Calculated properties

formula  case  method  remark  E_seg^FS (substitutional site in bulk Mo → most stable site on either fracture surface, negative = bound) [eV]
Sn solute at the Σ5(210)[001] STGB in bcc Mo  one solute atom per 0.89 nm²  DFT-r2SCAN  not checked against measurements  -2.96